{"compound": "InGaNAs", "space_group": "P3m1", "system": "(11-20) surface, 7.1 Å film", "method": "DFT (LDA)", "mean distance to the closest neighbouring atom [Å]": 2.131, "vertical distance between the film's topmost and bottommost nuclei [Å]": 6.716, "min. internuclear distance [Å]": 1.885}
{"compound": "GeZrO₄", "space_group": "Cmmm, orthorhombic", "system": "(100) slab, slab thickness = 9.9 Å", "method": "DFT-PBE", "mean distance to the closest neighbouring atom [Å]": 1.925, "vertical distance between the film's topmost and bottommost nuclei [Å]": 9.202, "min. internuclear distance [Å]": 1.825}
{"compound": "HfCoNiSi₂", "space_group": "I-4m2, tetragonal", "system": "(100) slab, slab thickness = 5.5 Å", "method": "DFT-PBEsol", "mean distance to the closest neighbouring atom [Å]": 2.309, "vertical distance between the film's topmost and bottommost nuclei [Å]": 4.149, "min. internuclear distance [Å]": 2.162}
{"compound": "C40 CrSi2", "space_group": "P6222", "system": "(0001) surface, 8.4 Å film", "method": "DFT (r2SCAN)", "mean distance to the closest neighbouring atom [Å]": 2.384, "vertical distance between the film's topmost and bottommost nuclei [Å]": 6.405, "min. internuclear distance [Å]": 2.330}
{"compound": "Cd₂AsCl", "space_group": "R3m, rhombohedral", "system": "(11-20) slab, slab thickness = 8.8 Å", "method": "DFT-PBEsol", "mean distance to the closest neighbouring atom [Å]": 2.552, "vertical distance between the film's topmost and bottommost nuclei [Å]": 7.780, "min. internuclear distance [Å]": 2.511}
{"compound": "In₄AlP₃Sb₂", "space_group": "R3m, rhombohedral", "system": "(11-20) slab, slab thickness = 4.3 Å", "method": "DFT-PBEsol", "mean distance to the closest neighbouring atom [Å]": 2.500, "vertical distance between the film's topmost and bottommost nuclei [Å]": 3.257, "min. internuclear distance [Å]": 2.326}
{"compound": "Co₂NiSi₆", "space_group": "P-3m1, trigonal", "system": "(10-10) slab, slab thickness = 13.0 Å", "method": "DFT (LDA)", "mean distance to the closest neighbouring atom [Å]": 2.263, "vertical distance between the film's topmost and bottommost nuclei [Å]": 11.75, "min. internuclear distance [Å]": 2.234}
{"compound": "SnSi₅C₂", "space_group": "Cm, monoclinic", "system": "(010) slab, slab thickness = 8.9 Å", "method": "DFT-PBE", "mean distance to the closest neighbouring atom [Å]": 2.024, "vertical distance between the film's topmost and bottommost nuclei [Å]": 8.329, "min. internuclear distance [Å]": 1.797}
{"compound": "Zn₄S₃Se", "space_group": "P3m1, trigonal", "system": "(11-20) slab, slab thickness = 3.8 Å", "method": "DFT-PBEsol", "mean distance to the closest neighbouring atom [Å]": 2.256, "vertical distance between the film's topmost and bottommost nuclei [Å]": 2.568, "min. internuclear distance [Å]": 2.237}
{"compound": "CdZnS₂", "space_group": "R3m, rhombohedral", "system": "(11-20) slab, slab thickness = 6.0 Å", "method": "DFT-PBE", "mean distance to the closest neighbouring atom [Å]": 2.354, "vertical distance between the film's topmost and bottommost nuclei [Å]": 4.445, "min. internuclear distance [Å]": 2.277}
{"compound": "WMoSe₄", "space_group": "C2/m, monoclinic", "system": "two-dimensional (2D) nanosheet, 1 ML", "method": "PBE+D3(BJ)", "mean distance to the closest neighbouring atom [Å]": 2.534, "out-of-plane distance between the outermost atoms [Å]": 3.364, "a-axis lattice constant [Å]": 3.285, "unit-cell parameter b [Å]": 5.692}
{"compound": "lanthanum yttriate", "space_group": "P3m1, trigonal", "system": "(11-20) slab, slab thickness = 7.6 Å", "method": "DFT-PBE", "mean distance to the closest neighbouring atom [Å]": 2.224, "vertical distance between the film's topmost and bottommost nuclei [Å]": 5.989, "min. internuclear distance [Å]": 2.155}
{"compound": "GaAl₃P₃As", "space_group": "R3m, rhombohedral", "system": "(11-20) slab, slab thickness = 5.8 Å", "method": "DFT (LDA)", "mean distance to the closest neighbouring atom [Å]": 2.340, "vertical distance between the film's topmost and bottommost nuclei [Å]": 4.486, "min. internuclear distance [Å]": 2.301}
{"compound": "cerous oxide", "system": "(0001)-oriented slab, approx. thickness 12 Å, S instead of the outermost O", "method": "DFT-PBEsol", "mean distance to the closest neighbouring atom [Å]": 2.483, "out-of-plane distance between the outermost atoms [Å]": 11.73, "separation between a replacement atom and the closest atom in the rest of the thin film [Å]": 2.655}
{"compound": "fluorite calcium difluoride", "system": "(111) slab, slab thickness = 15.9 Å", "method": "DFT-PBE", "mean distance to the closest neighbouring atom [Å]": 2.382, "vertical distance between the film's topmost and bottommost nuclei [Å]": 14.37, "min. internuclear distance [Å]": 2.373}
{"compound": "La₃Pb₇", "space_group": "Cmmm, orthorhombic", "system": "(100) slab, slab thickness = 4.8 Å", "method": "DFT-PBEsol", "mean distance to the closest neighbouring atom [Å]": 3.256, "vertical distance between the film's topmost and bottommost nuclei [Å]": 3.155, "min. internuclear distance [Å]": 3.055}
{"compound": "TiPdSi₂", "space_group": "P2₁/m, monoclinic", "system": "(010) slab, slab thickness = 7.0 Å", "method": "DFT-PBEsol", "mean distance to the closest neighbouring atom [Å]": 2.418, "vertical distance between the film's topmost and bottommost nuclei [Å]": 5.647, "min. internuclear distance [Å]": 2.318}
{"compound": "zinc-blende mercuric selenide", "space_group": "F-43m, cubic", "system": "(110) slab, slab thickness = 6.6 Å", "method": "DFT-PBE", "mean distance to the closest neighbouring atom [Å]": 2.651, "vertical distance between the film's topmost and bottommost nuclei [Å]": 4.742, "min. internuclear distance [Å]": 2.632}
{"compound": "tetragonal tungsten silicide", "space_group": "I4/mmm, tetragonal", "system": "(001) slab, slab thickness = 3.9 Å", "method": "DFT-PBE", "mean distance to the closest neighbouring atom [Å]": 2.533, "vertical distance between the film's topmost and bottommost nuclei [Å]": 2.498, "min. internuclear distance [Å]": 2.497}
{"compound": "HfSiS", "space_group": "P4/nmm, tetragonal", "system": "(100) slab, slab thickness = 5.3 Å", "method": "DFT-PBEsol", "mean distance to the closest neighbouring atom [Å]": 2.536, "vertical distance between the film's topmost and bottommost nuclei [Å]": 3.569, "min. internuclear distance [Å]": 2.490}
{"compound": "2H-tantalum(IV) sulfide", "system": "two-dimensional (2D) nanosheet, 1 ML", "method": "PBE+D3(BJ)", "mean distance to the closest neighbouring atom [Å]": 2.472, "out-of-plane distance between the outermost atoms [Å]": 3.135, "a-axis lattice constant [Å]": 3.311}
{"compound": "Zr2Sn2S5Se3", "space_group": "Pm", "system": "sheet, 1 layer", "method": "PBE+D3(BJ)", "mean distance to the closest neighbouring atom [Å]": 2.561, "out-of-plane distance between the outermost atoms [Å]": 3.162, "a-axis lattice constant [Å]": 6.502, "unit-cell parameter b [Å]": 7.365}
{"compound": "cubic boron monophosphide", "system": "(110) slab, slab thickness = 8.0 Å", "method": "DFT-PBEsol", "mean distance to the closest neighbouring atom [Å]": 1.921, "vertical distance between the film's topmost and bottommost nuclei [Å]": 6.695, "min. internuclear distance [Å]": 1.893}
{"compound": "InGa₃AlAs₅", "space_group": "Cm, monoclinic", "system": "(010) slab, slab thickness = 6.2 Å", "method": "DFT-PBE", "mean distance to the closest neighbouring atom [Å]": 2.500, "vertical distance between the film's topmost and bottommost nuclei [Å]": 4.826, "min. internuclear distance [Å]": 2.453}